Simulation summary

formula	symmetry	system	method	plasma energy of the conductivity under 0.5 eV by DMFT [eV]
TaTi₃Sr₄O₁₂	Im3̄m	double counting: following, bands: r2scan, kelvin: 600, wavelength: 5000	r2SCAN+DMFT at 600 K with no U on the anions, paramagnetic, from the conductivity under 0.5 eV	2.41
CrPdLiO₄	Imma	-	r2SCAN+DMFT at 600 K with no U on the anions, paramagnetic, from the conductivity under 0.5 eV	1.75